Calculated properties

| Compound | Space group | Case | Theory | Result |
|---|---|---|---|---|
| Ti6N2O | No. 162 | (10-10) facet, t_film = 4.5 Å | DFT (r2SCAN) | work function Φ 3.31 eV |
| ScGeSbTe4 | No. 8 | - | LAK | computed bandgap energy 0.45 eV |